DFT results

orthorhombic intermetallic Sr2Au3Sn in Pmm2 | r2SCAN+rVV10 | shear modulus: 24 GPa | modulus of elasticity: 64 GPa
orthorhombic Ca4In6O13 (calcium indium oxide) in Iba2 | HSE | n-type Fermi surface complexity factor N_v*K* from HSE06: 1 | HSE06 electron effective mass along the lightest direction: 0.34 m0 | HSE06 electron effective mass along the heaviest direction: 0.40 m0 | HSE06 minimum direct CB1–CB2 splitting near the CBM: 1.63 eV | assured HSE06 conduction-band complexity factor: 1 | assured m*_DOS,e (HSE06): 0.35 m0
orthorhombic intermetallic Fe5Ni3 in Cmmm, (110) slab | r²SCAN | surface energy: 2.48 J/m2
cubic Ag3GeTe4 in Pm-3m | r2SCAN+rVV10 | ρ: 7.67 g cm⁻³ | signed distance to the hull of all other phases (positive above): 36 meV atom⁻¹ | energy of cohesion: 2.98 eV/atom | DOS at E_F: 0.47 per eV per atom
sphalerite zinc telluride | HSE | calculated band gap E_g: 2.24 eV; vs observed: band gap = 2.26 eV (bulk)
tetragonal Ca2HgZnS4 (calcium mercury zinc sulfide) in I-42m | r²SCAN | r2SCAN electronic dielectric constant: 4.94
monoclinic Eu3NbO6 (europium niobium oxide) in P21/c | r²SCAN (remark: the magnetic order is undecided) | net magnetic moment μ: 2.00 μB/atom
ZnSc2O4 spinel, (100) slab | r2SCAN+rVV10 | E_vac − E_VBM (semilocal DFT): 5.95 eV | semilocal electron affinity χ = E_vac − E_C: 2.30 eV